r2SCAN+rVV10 gives the reaction Si-H* + MoOCl4 → Si-(MoOCl4·H)* on NH₂- and H-passivated Si(100)-(2×1) with one of each on every dimer and the NH₂ groups lined up on a single side of the row (surface cell area 1.18 nm²) a H–Mo separation at the saddle point for the bond that forms of 1.93 angstrom, an O–Si separation at the saddle point for the bond that forms of 2.18 angstrom, a Si–H separation at the saddle point for the bond that breaks of 1.57 angstrom and a minimum possible magnitude of the transition state's imaginary frequency of 174 cm⁻¹.